First-principles data

With r²SCAN with semicore states, we obtain for an O atom (bonded to 2 In and 1 Zn at 1.94 to 2.16 Å) in amorphous InGaZnO4 with a low mass density of 5.24 g cm⁻³ (non-defective cell, melt-quench realization 4) (remark: such values missed their lab check; a learned potential made the glass) a ¹⁷O quadrupole coupling C_Q (eQV_zz/h) of 3.46 MHz.